First-principles data

| Formula | System | Theory | Remark | ΔE_removal at the most favorable site found, with any ligands drawn from the surface [eV] |
|---|---|---|---|---|
| Ge(111), with one H on each top Ge atom, after adsorbing 6.4 H per nm² | removal of one surface atom as GeH4(g), 1.25 nm² cell | HSE06//r2SCAN+rVV10 | not checked against measurements; a rebuilt layer, which a real surface needn't reach; an upper bound | 0.74 |
| GaN(0001) with 75% of the surface Ga atoms terminated by NH2 and 25% by NH3, after adsorption of 1.0 HF/nm² | removal of one surface atom as NH3(g), cell area 1.05 nm² | r2SCAN+rVV10 | not checked against measurements; an upper bound; the polar slab has an unscreened field | 0.35 |